Simulation summary

Within PBE0-D3(BJ)/SMD//B3LYP-D4, the Si–O bond-breaking reaction with two HF in aqueous etching of SiO2, modeled by the Si(OH)2F-OSiH3 cluster (extra explicit H2O: 3, etchant: 1 mol/L, preassociated, mechanism: associative) (remark: this method missed its lab check; the change with temperature is unreliable) is found to have a lg(k/s⁻¹) per bond from Eyring theory at 80 °C and c(preassociated etchant) = 1 mol/L of 4.0.

Within r2SCAN-D4//ωB97X-D3(BJ), gaseous SF (name: sulfur monofluoride) (remark: this method's mean absolute error is over its lab check's limit) is found to have an electron affinity E(optimized neutral) − E(optimized anion) of 2.13 eV.

Within rev-vdW-DF2//r2SCAN+rVV10, the reaction Co(C5H5)(CO)* → Co(C5H5)* + CO* (further dissociation; following CoCp(CO)2 → Co(C5H5)(CO)* + CO*; the grafted Co is bonded to three Ir of the surface) on unpassivated Ir(111) surface (1.02 nm² supercell) (remark: not checked against measurements; a structure isn't fully relaxed; its electronic state is in doubt; other bonds change too; the saddle may be that of another motion) is found to have an activation energy of the reverse reaction of 0.52 eV.

The reaction Ru(PhEt)(Et-chd·H)* + H2 → RuH(PhEt)(Et-chd·H)* + H* (with that H on an atom that held the fragment) on a-TiO2 surface terminated by OH (4.1 nm⁻²), with Ru(PhEt)(Et-chd) anchored through Ru to the O of a surface O-H group whose H has moved to the Et-chd ligand (surface cell area 1.46 nm²) was studied in r2SCAN+rVV10 (remark: one patch of a glass that a learned potential made; the precursor's own reaction is doubtful), where its dTS(H–O) of the bond formed in the reaction equals 1.99 angstrom, its dTS(Ru–H) of the bond formed in the reaction equals 2.38 angstrom, its H-H separation in the transition state, bond broken in the reaction equals 0.76 angstrom and its lower bound on the saddle-point imaginary frequency equals 320 cm^-1.

Within rev-vdW-DF2 with HSE06 band edges, a chromium-on-cadmium substitution in zinc-blende cadmium monosulfide (chemical potentials referenced to the elemental phases) (remark: not checked against measurements) is found to have an E_form (EF at midgap) of 0.77 eV and a stable charge state q at midgap EF of 1 e.

Within DFT-r2SCAN, a Ga atom (bonded to 4 O; 3.03 Å from the defect) at an O vacancy holding one H (charge +1; as H on metal; the missing O was bonded to 4 Ga; nearest metals Ga at 1.8 Å, Ga at 2.0 Å, Ga at 2.2 Å, Ga at 2.2 Å and Ga at 3.3 Å) in non-crystalline In-Ga oxide of metal composition In:Ga = 1:2 (remark: such values missed their lab check; a learned potential made the glass) is found to have a gallium-71 quadrupolar coupling C_Q of 9.6 MHz and a quadrupolar asymmetry parameter ηQ of 0.36.

The reaction O-H* + WF6 → O-WF5* + HF at a full inhibitor layer of acetic acid (bound by AcOH + OH* → C2H3O2* + H2O; 5.4 per nm²), less one molecule per cell, on a-Al2O3 with a surface OH coverage of 7.2 per nm² (surface cell area 1.11 nm²) was studied in optB88-vdW//r2SCAN+rVV10 (remark: not checked against measurements; one patch of a glass that a learned potential made; the reference layer relaxed to a lower form; the slab has a lower form), where its apparent activation energy relative to the separated reactants equals 1.05 eV, its reaction barrier from the adsorbed state equals 1.71 eV, its inhibitor-induced shift in transition-state energy (inhibited minus uninhibited surface, each at its best site) equals 1.68 eV, its reaction energy with the products still adsorbed, referenced to the separated reactants equals 0.57 eV and its ΔE_rxn (separated reactants → separated products) equals 0.28 eV.

A Ga atom (with a share of the trapped electrons; neighbours O at 1.88, 1.92 and 1.94 Å; nearest metal Ga at 2.41 Å; 3.23 Å from the defect) at interstitial H (charge -1; as a hydroxyl; nearest metals Ga at 2.3 Å, Ga at 2.4 Å, Ga at 2.4 Å, Ga at 2.9 Å and Ga at 3.0 Å) in non-crystalline Ga-Zn oxide of metal composition Ga:Zn = 5:1 was studied in HSE06 ΔSCF on r2SCAN geometries (remark: not checked against measurements; a learned potential made the glass; metals trap two of the electrons, and in HSE06 such forms are almost never as stable as charge +1; without the cell's charged background, about 0.2 eV higher per unit of positive charge), where its Ga 2p chemical shift in binding energy, referenced to the average of all Ga sites in the defect-free film equals -0.64 eV.

the NH3⁺ + Ni(CO)2 + 2e⁻ fragmentation channel of gas-phase Ni(CO)2(NH3) under electron impact was studied in ωB97M-V//ωB97X-D3(BJ) (remark: not checked against measurements), where its thermodynamic threshold energy at 0 K equals 11.00 eV.

the reaction CH3N(CH)CH2* + O* → CH3N(CH)CH* + OH* on Mo(110) was studied in rev-vdW-DF2 (remark: not checked against measurements), where its reaction energy with each species adsorbed separately equals 0.75 eV.

the gas-phase reaction CrH2⁻ → CrH⁻ + H was studied in ωB97M-V//ωB97X-D3(BJ) (remark: not checked against measurements; a ground state's spin is unsure; spin-contaminated), where its energy change on dissociation at 0 K equals 2.98 eV.

Al,Ge-codoped m-Hf0.5Zr0.5O2 (P21/c), 12.5% Al and 6.25% Ge per cation site, compensating V_O on 3.12% of O sites (stress-free, Hf13Zr13Al4Ge2O62 SQS supercell, one configuration) was studied in r2SCAN+rVV10, where its calculated density equals 7.300 g/cc and its effective frequency of the polar phonons equals 329 cm^-1.

dissociative electron attachment to gas-phase ICl2 yielding ICl⁻ + Cl was studied in r2SCAN-D4//ωB97X-D3(BJ) (remark: not checked against measurements), where its thermodynamic threshold energy at 0 K equals -1.40 eV.

Within ωB97M-V//ωB97X-D3(BJ), the gas-phase dissociation TiCp(OMe)2⁺ → TiCp(OMe) + OCH3⁺ (rearranged) (remark: not checked against measurements) is found to have an energy change on dissociation at 0 K of 4.99 eV.

Within r2SCAN+rVV10, one CO molecule on free-standing monolayer h-BN with a ten-atom hole (two fused rings) whose 8 rim atoms each carry one H (the relaxed defect's two sides differ, and one is called the upper, at the transition state for passing through) is found to have a height of its centre of mass above the sheet's mid-plane of 0.10 Å, a lateral COM distance from the defect centre of 0.17 angstrom, an acute angle between the line from the molecule's O to its C and the sheet's normal of 36 degrees, a sum of the net atomic Bader charges in the molecule of -0.02 e, a nearest O–H distance (O in the molecule, H in the sheet) of 2.44 angstrom and a nearest C–H distance (C in the molecule, H in the sheet) of 2.56 angstrom.

Within r2SCAN on r2SCAN+rVV10 geometries, a (10-10)-cut slab of B4 (wurtzite, P63mc) ZnO with 6 cationic layers and vacuum on both sides (5 adsorbed H2O per face in a 2×1 cell (34 Å²)) (remark: not checked against measurements) is found to have an E_rel (refs. bulk P63mc WZ and free H2O, 0 K) of -191.3 meV per cation.

Within PBE0-D3(BJ)//ωB97X-D3(BJ), the gas-phase dissociative ionization e⁻ + GeF2(NH2) → GeF2⁺ + NH2 + 2 e⁻ (remark: not checked against measurements) is found to have a thermodynamic threshold energy at 0 K of 12.84 eV.

Within PBE0-D3(BJ)/SMD//B3LYP-D4, the aqueous reaction Sn(OH)3-OSi(OH)3 + F⁻ (Sn–O cleavage, Sn silicate cluster model) (3 extra explicit H2O, [etchant] = 1 M, incoming ligand coordinates to the metal first) (remark: this method missed its lab check; includes the metal's uptake of water; the metal may hold too few waters; forms with a further bridge, which can be much lower, were left out) is found to have a relative free energy of the product complex (PC) at 25 °C, with the sum of the isolated reactants set to zero of -44.4 kJ mol⁻¹.

gaseous IrCl(CO)2 was studied in PBE0-D3(BJ), where its interatomic distance between the central iridium atom and the chlorine atom of the ligand equals 2.210 angstrom, its interatomic distance between the central iridium atom and the carbon atom of the ligand equals 1.811 angstrom, its IAO atomic charge at the Ir center equals 0.45 e and its atoms-in-molecules (AIM) charge of the central Ir atom equals 0.64 e.

the gas-phase silylation SiH2Cl2 + SiH2Cl2 → SiH2ClSiHCl2 + HCl was studied in transition-state theory with Eckart tunneling on ωB97M-V//ωB97X-D3(BJ) (remark: not checked against measurements), where its base-10 logarithm of the high-pressure-limit probability of reaction per collision at 100 °C equals -39.4, its base-10 logarithm of the high-pressure-limit probability of reaction per collision at 200 °C equals -32.1, its base-10 logarithm of the high-pressure-limit probability of reaction per collision at 300 °C equals -27.2 and its base-10 logarithm of the high-pressure-limit probability of reaction per collision at 400 °C equals -23.8.

Within DFT (LDA), wurtzite Al0.67Sc0.33N with 4.17% Mg and 4.17% Si on the cation sublattice (zero stress, one Al28Sc16Si2Mg2N48 special quasirandom structure (SQS), single-domain) (remark: the same calculation in r2SCAN+rVV10 missed its lab check) is found to have a piezoelectric strain constant d33 of 34.1 pm/V, a piezoelectric strain constant d31 of -12.1 pm/V, a piezoelectric strain constant d15 of -2.8 pm/V and an effective thin-film piezoelectric constant d33,f, clamped in plane, along c of 15.43 pm/V.

Within DFT-HSE06, a lanthanum-on-hafnium substitution in monoclinic hafnium(IV) oxide (charge +1, spin 1, about C1 symmetry, nucleus: O with 3 Hf at 2.08 to 2.25 Å and 1 O at 2.29 Å, 2.29 Å from the atom with the most spin) (remark: a lower, rearranged state exists) is found to have a smallest-magnitude principal value of the ¹⁷O hyperfine tensor of 6.75 MHz, a ¹⁷O HFC principal value Aii (second largest in magnitude) of 7.25 MHz, a largest-magnitude principal value of the ¹⁷O hyperfine tensor of -95.3 MHz and a core contribution to the ¹⁷O Fermi contact term of 29.2 MHz.

Within HSE06 on r2SCAN+rVV10 geometries, erbium-doped AlN, hexagonal BN-like polymorph with planarity enforced, 33.3% cation-site doping (stress-free, Al32Er16N48 SQS supercell, one configuration) (remark: not checked against measurements) is found to have an energy above the wurtzite phase of 200.8 meV per formula unit.

Within r2SCAN+rVV10, the etch step (*O)SiF3 + PF5(g) → *OPF4 + SiF4(g) (PF5 breaking the last Si-O back bond; once the site has reacted with 2 HF) on a-SiO2 surface with OH coverage of 4.1 nm⁻² (initial d(Si-F) = 1.56, 1.57, 1.57 Å and d(Si-O) = 1.60 Å at the reacting Si, 1.60 Å bond broken, cell area 1.45 nm²) (remark: one patch of a glass that a learned potential made; one site of one small amorphous model; the surface is metastable, as it has a lower form; so low a frequency is only rough) is found to have a lower limit on the imaginary-mode frequency νi at the saddle point of 81 cm^-1.